Bi2Pd (No. 205) was studied in r2SCAN meta-GGA, where its average DOS within approximately ±0.4 eV of the Fermi level equals 0.448 states/eV per atom.
Within MS-B86bl, C15 Ir2Nd is found to have an average DOS within approximately ±0.4 eV of the Fermi level of 1.655 states/eV per atom, a spin polarisation near the Fermi level of 63.74 % and a largest atomic spin magnetic moment of 2.920 Bohr magnetons.
Within MS-PBEl, omega-phase niobium is found to have an average DOS within approximately ±0.4 eV of the Fermi level of 0.994 states/eV per atom.
Within BEEF-vdW, CdCaGe (No. 129) is found to have an average DOS within approximately ±0.4 eV of the Fermi level of 0.234 states/eV per atom.
ScYSb (No. 129) was studied in r2SCAN meta-GGA, where its average DOS within approximately ±0.4 eV of the Fermi level equals 0.770 states/eV per atom.
Al4Lu3Y (No. 229) was studied in DFT (PBEsol), where its average DOS within approximately ±0.4 eV of the Fermi level equals 0.441 states/eV per atom, its G_H equals 39.24 GPa, its E_VRH equals 99.32 GPa, its max. Γ phonon freq. (computed cell) equals 288.0 cm-1, its ΔH_mix relative to YAl (Pm-3m) and LuAl (Pm-3m) equals 5.233 meV/atom and its Voigt-Reuss-Hill Poisson ratio ν_VRH equals 0.266.
Within DFT (PBEsol), MoVSi4 (No. 12) is found to have an average DOS within approximately ±0.4 eV of the Fermi level of 0.334 states/eV per atom, a G_H of 160.9 GPa, an E_VRH of 381.3 GPa, a Voigt-Reuss-Hill Poisson ratio ν_VRH of 0.185, a polycrystalline longitudinal elastic wave velocity v_l of 8.652 km s⁻¹ and a v_t (polycrystal) of 5.378 km s⁻¹.
Within r2SCAN+SOC, Pd3Ta2 (No. 69) is found to have an average DOS within approximately ±0.4 eV of the Fermi level of 0.657 states/eV per atom.
Within DFT (PBEsol), BaSr2MgO (P4/mmm) is found to have an average DOS within approximately ±0.4 eV of the Fermi level of 0.690 states/eV per atom, a G_H of 20.23 GPa, an E_VRH of 50.19 GPa, a max. Γ phonon freq. (computed cell) of 200.2 cm-1, a Voigt-Reuss-Hill Poisson ratio ν_VRH of 0.241 and a polycrystalline longitudinal elastic wave velocity v_l of 3.913 km s⁻¹.
Within r2SCAN meta-GGA, RuPd3Si8 (No. 221) (remark: doubtful) is found to have an average DOS within approximately ±0.4 eV of the Fermi level of 0.208 states/eV per atom.
Ni2CrIn3O6 (No. 12) was studied in r2SCAN meta-GGA, where its average DOS within approximately ±0.4 eV of the Fermi level equals 0.363 states/eV per atom, its spin polarisation near the Fermi level equals 92.15 %, its max. Γ phonon freq. (computed cell) equals 551.7 cm-1, its largest atomic spin magnetic moment equals 2.297 Bohr magnetons and its ΔH_mix relative to InCrO2 (R-3m) and InNiO2 (R-3m) equals -8.572 meV/atom.
Within HSE06 hybrid DFT, Ni2SmP2 (No. 69) ((001) biaxial strain, ε = +1%) is found to have an average DOS within approximately ±0.4 eV of the Fermi level of 0.314 states/eV per atom and a largest atomic spin magnetic moment of 5.147 Bohr magnetons.